{"formula": "monoclinic HfO2", "sg": "P21/c", "case": "Ba on Hf's site next to interstitial F, charge -3, on the O site with 3 Hf at 2.04 to 2.14 Å, atom: Ba with 7 O at 2.39 to 2.65 Å and 1 F at 2.54 Å, part of the defect", "xc": "r²SCAN ΔSCF", "remark": "such values missed their lab check, which had only other elements", "core-level Ba 3d binding-energy shift (relative to Ba on Hf's site at charge -2) [eV]": -0.05, "initial-state part of the Ba 3d shift (relative to Ba on Hf's site at charge -2) [eV]": -0.07, "final-state (screening) part of the Ba 3d shift (relative to Ba on Hf's site at charge -2) [eV]": 0.02}